Q: What does r2SCAN+rVV10 give for a free-standing (111) film of 2 cation layers cut from polar orthorhombic (Pca21) HfO2 (polar axis c, bare) (remark: not checked against measurements; includes the effect of the field from its faces' net charge)?
A: The surface excess stress per side of the slab, parallel to the 7.11 Å cell axis (negative if compressive) is 3.85 N/m, the excess in-plane normal force per unit width per face perpendicular to the 7.11 Å cell edge (positive in tension) is 3.67 N/m and the absolute excess shear stress per surface along the 7.11 Å lattice vector is 0.04 N/m.